SnTe [No. 36] / SG4 (remark: doubtful: it includes the strain energy of another functional's geometry) / ΔEf -0.3 eV atom⁻¹; vs experiment: SnTe (Fm-3m): formation enthalpy = -15.04 kcal/mol, or -0.3261 eV/atom